Simulation summary

Crystal & System & Method & Mean Bader charge of Be [e] & Mean Bader charge of Zn [e] & Mean Bader charge of O [e] \\
\hline
zinc-doped wurtzite BeO (25% of cation sites) & stress-free, one quasi-random Be36Zn12O48 cell & r2SCAN+rVV10 & 1.76 & 1.29 & -1.64 \\